First-principles data

Compound, Space group, System, Theory, Remark, Result
clean Mo(110), -, "C atom (in CH3Ga; bonded to 3 H and Ga) of reacted GaMe3 (split into CH3Ga (on Mo) and 2 × CH3 (on Mo)), adsorbed at an areal density of 0.89/nm²", PBEsol ΔSCF on r2SCAN+rVV10 geometries, not checked against measurements; other products may be lower, "core-level C 1s binding-energy shift (relative to C bonded to 3 H and Ga in gaseous GaMe3, after adding the adsorbate-free surface's work function) -1.22 eV"
molybdenum disilicide, "I4/mmm, tetragonal", "isolated 0.68 nm thick (110) slab, 3-atomic-layer slab, ordered N adsorption on the top side at a coverage of 5.6 × 10¹⁴ atoms/cm²", DFT (r2SCAN), -, density of states at the Fermi level (per atom of the conductor) 0.335 states/(eV atom)
TiN, Fm-3m, "dissolved Al, rich limits set by the pure elements or spontaneous vacancies, ignoring other compounds", DFT (r2SCAN), this method missed its lab check, "equilibrium activation energy of diffusion by Ti vacancies, from its most stable site (Ti-rich) 5.89 eV; equilibrium activation energy of diffusion by N vacancies, from its most stable site (Ti-rich) 7.59 eV; equilibrium activation energy of diffusion by Ti vacancies, from its most stable site (N-rich) 3.68 eV; equilibrium activation energy of diffusion by N vacancies, from its most stable site (N-rich) 14.23 eV"
inward migration of N at the ZrSi2(021) surface with Si termination, -, "axes c < a < b, 1.6 N atoms/nm², from its most stable site on the surface to that up to 2.58 Å deep", BEEF-vdW + harmonic transition-state theory on rescaled rev-vdW-DF2 geometries and vibrations, not checked against measurements, log10 of the rate constant in s⁻¹ (200 °C) -2.0; log10 of the rate constant in s⁻¹ (300 °C) 0.6; log10 of the rate constant in s⁻¹ (400 °C) 2.4
"β-Si3N4 (0001) surface with NH2 and NH densities of 6.0 and 6.0 nm⁻², respectively", -, "reaction N-AlCl2* + NH3 → N-AlCl(NH2)* + HCl (co-reactant's ligand exchange; following N-H* + AlCl3 → N-AlCl2* + HCl; the grafted Al is bonded to one N and two NH2 of the surface), 1.50 nm² surface cell", rev-vdW-DF2//r2SCAN+rVV10, r2SCAN+rVV10 missed its lab check on barriers, "activation barrier (from an intermediate) 0.80 eV; transition-state energy (relative to the separated reactants) 0.39 eV; reverse barrier (from an intermediate) 0.88 eV; overall barrier (largest rise from any state to a later one, desorption included) 1.68 eV"
Si3Ge (P-4m2) with As on 3.12% of the Ge sites (3.8×10²⁰ cm⁻³), -, "ordered alloy, periodic array of neutral dopants, at the undoped r2SCAN lattice, no spin-orbit coupling", TASK on r2SCAN geometries, not checked against measurements; the sampled k-points may miss some valleys, Fermi level above the conduction band edge 0.355 eV
ruthenium segregated at the Cu(001)∥TiN(001) coincidence interface, -, "area per solute 0.83 nm², supercell with 13:9 surface cells, rotation angle 33.7°, in-plane strains in TiN of 1.5% and 1.5%", DFT (r2SCAN), "not checked against measurements; an idealized interface, with no sites tried inside the TiN", segregation energy from a substitutional site in bulk Cu (negative if bound) (most stable site) -0.98 eV
amorphous InGaZnO4 of low density (4.75 g/cm³), -, "O atom (bonded to 2 In and 2 Ga; 3.58 Å from the defect) at an O vacancy (charge 0; the missing O was bonded to 3 In; nearest metals In at 1.9 Å, In at 2.1 Å, In at 2.4 Å, Ga at 3.3 Å and Ga at 3.6 Å)", DFT (r2SCAN), not checked against measurements; a learned potential made the glass; with the core hole its sign may differ, initial-state O 1s binding-energy shift (relative to its element's mean in the defect-free film) 0.38 eV; initial-state O 1s binding-energy shift (relative to the same atom without the defect) 0.20 eV
CaAl4, "I4/mmm, tetragonal", Cl at the Ca position (Cl_Ca), RPBE + defect scattering theory, not checked against measurements, residual resistivity in the dilute limit (averaged over directions) 9.29 μΩ cm per at.%
Y_Hf–V_O complex at the 180° (100) domain wall in orthorhombic Pca2_1 Hf0.5Zr0.5O2, -, "with the tetragonal pattern reversed and the polar layers in register, cations ordered in planes that alternate along c, charge +1, defect at (0, 0, 0) and (-0.25, -0.25, -0.25) of the non-polar parent's cell, 3-fold O site, one defect per 51 Å² of wall, wall moving with oxygen crossing the cation plane", LDA on r2SCAN+rVV10 geometries, not checked against measurements, barrier for the same area of wall without the defect 0.138 eV
Pca2_1 HfO2 (101) slab in vacuum (8 cation layers), -, "P ∥ c, 5 H2O(ads) per face, 36 Å² cell", r2SCAN+rVV10, not checked against measurements; includes the effect of the field from its faces' net charge; it may have no barrier to the lower form; only metastable, "excess energy per surface area (mean of both faces, relative to the crystal and free H2O at 0 K) -0.571 J/m²; energy relative to the bulk monoclinic (P21/c) phase and free H2O at 0 K -117.4 meV per cation; energy above the lowest structure found for this film 14 meV per cation"
"trilayer of hcp Ru(0001), an Ta-terminated B1 TaN(111) film 7 atomic planes thick, and hcp Ru(0001), listed bottom to top", -, "lowest layer named first, shared in-plane supercell holding 4:3:4 surface cells, peak strain 0.3%, angle between close-packed rows across the lower interface 30°, across the upper 30°", PBEsol + Landauer transport, the same calculation in r2SCAN missed its lab check on sharp joins of pure metals; an idealized interface, specific resistance 1.12 fΩ m²; mean electron reflection probability 65.1 %; Landauer conductance per area 0.5789 ×10¹⁵ S/m²